With PBEsol+SOC, we obtain for cubic MgHfPtZn (F-43m) (P = 10 GPa) an atomic volume of 15.6 Å^3/atom.